| compound | space group | case | functional | energy relative to the unstrained structure [meV atom⁻¹] | applied uniaxial stress (σ > 0 for tension) [GPa] |
|---|---|---|---|---|---|
| fergusonite LaNbO4 | C2/c | +1.6% uniaxial strain along [001] | WC | 1.625 | 2.346 |